- Rb$_3$AlF$_6$ (I4/m, no. 87): DFT (PBEsol) average electron effective mass 0.49 mₑ
- Mg$_2$GeSiP$_4$ (I-4, no. 82): DFT (PBEsol) (remark: doubtful) average electron effective mass 0.40 mₑ
- Mg$_2$LaTaO$_6$ (R-3, no. 148), +1% uniaxial deformation along [11-20]: N12 (remark: doubtful) average electron effective mass 2.99 mₑ
- Al$_7$NP$_3$As$_3$ (R3m, no. 160): r2SCAN meta-GGA average electron effective mass 0.27 mₑ
- SiO2 (P212121): r2SCAN meta-GGA average electron effective mass 0.54 mₑ; vs expt.: SiO2 (amorphous): electron mass = 0.5 m_e (film, tunnelling effective mass, thermally grown thin oxide, Fowler-Nordheim tunnelling)
- CH6BF4N3 (R3m), at 6 GPa: PBEsol+D3(BJ) average electron effective mass 1.94 mₑ
- Ca$_2$ZnO$_3$ (P-3m1, no. 164): WC average electron effective mass 0.38 mₑ
- Na2SeS (P63mc): vdW-DF2 average electron effective mass 0.37 mₑ
- BaLi$_2$GeS$_4$ (I-42m, no. 121): HSE06 hybrid DFT average electron effective mass 0.42 mₑ
- MnNiS$_2$O$_8$ (P-3m1, no. 164): DFT (PBEsol) (remark: doubtful) average electron effective mass 4.28 mₑ
- AgGaTe2 (I-42d), -1% uniaxial strain along [110]: HSE06 hybrid DFT average electron effective mass 0.10 mₑ
- Ca$_2$ZnTe$_3$ (Immm, no. 71): r2SCAN meta-GGA average electron effective mass 0.86 mₑ
- C$_5$FeO$_5$ (C2/c, no. 15), at p = 3 GPa: r²SCAN+rVV10 average electron effective mass 3.41 mₑ
- Ga$_7$P$_3$As$_3$Sb (Imm2, no. 44): r2SCAN meta-GGA average electron effective mass 0.09 mₑ
- HgZnSeTe (C2, no. 5), P1 ordering, 50% unlike pairs: r2SCAN meta-GGA average electron effective mass 0.04 mₑ
- hexagonal zinc telluride (P6$_3$mc, no. 186), +1% uniaxial deformation along [11-20]: HSE12s average electron effective mass 0.12 mₑ; vs expt.: unstrained ZnTe (cubic (Td), F-43m): electron mass = 0.12 m_e (single crystal)
- CaHfN$_2$O$_8$ (P-3, no. 147): AK13 (remark: doubtful) average electron effective mass 3.30 mₑ
- Cs2CaZn2S4 (C2/m), -1% uniaxial strain along [010]: r²SCAN+D3(BJ)-ATM average electron effective mass 0.32 mₑ
- SrPb$_2$SnTe$_4$ (P4/mmm, no. 123), under +0.75% shear between [110] and [001]: DFT (PBEsol) average electron effective mass 0.13 mₑ
- KLa$_2$NbO$_6$ (R3, no. 146): WC average electron effective mass 3.14 mₑ
- CsNaOsO$_4$ (I-4, no. 82), -1% uniaxial deformation along [001]: HSE06 hybrid DFT average electron effective mass 4.28 mₑ
- C$_4$H$_4$TlI$_3$N$_2$ (P-1, no. 2): rVV10 (remark: doubtful) average electron effective mass 1.47 mₑ
- CaTiAs2O8 (C2/m): WC (remark: doubtful) average electron effective mass 1.16 mₑ
- Ga$_2$S$_2$Te (I4$_1$md, no. 109), -0.5% uniaxial deformation along [100]: DFT (PBEsol) (remark: doubtful) average electron effective mass 0.37 mₑ
- KBaAs (F-43m, no. 216): HSE06 hybrid DFT average electron effective mass 0.24 mₑ
- ytterbium orthoarsenate (YbAsO$_4$) (I4$_1$/amd, no. 141), -3% uniaxial deformation along [001]: DFT (PBEsol) average electron effective mass 0.41 mₑ
- C$_3$H$_{12}$AlN (R3m, no. 160), fixed C$_3$H$_{12}$GaN cell: DFT-LDA average electron effective mass 1.37 mₑ
- CdGeTeO$_6$ (P-31c, no. 163): MS0 average electron effective mass 0.27 mₑ
- Rb$_2$PbBr$_2$I$_2$ (I4/mmm, no. 139): r2SCAN meta-GGA average electron effective mass 0.27 mₑ
- LiLuNiPb (F-43m), +1.5% biaxial strain in the (001) plane: r2SCAN meta-GGA average electron effective mass 0.64 mₑ
- C$_4$H$_6$O$_2$ (P2$_1$/c, no. 14), at p = 6 GPa: r²SCAN+D3(BJ) (remark: doubtful) average electron effective mass 5.69 mₑ
- Sr$_2$Ti$_3$O$_8$ (C2/m, no. 12): r2SCAN meta-GGA (remark: doubtful) average electron effective mass 2.17 mₑ